a free-standing ZrO2 slab (parent phase: antipolar orthorhombic Pbca, orientation: (100), cation layers: 6) (hkl for a 10.1 × 5.3 × 5.1 Å cell, ε_biax = -3%, bare) was studied in r2SCAN+rVV10 (remark: not checked against measurements; it may have no barrier to the lower form; only metastable), where its in-plane surface stress τ in the direction of the 4.93 Å cell vector (positive in tension) equals 3.61 N/m, its surface stress f_⊥ (perpendicular to the 4.93 Å cell edge, positive for tension) equals 5.84 N/m and its magnitude of the shear component of the surface stress along the 4.93 Å axis equals 0.41 N/m.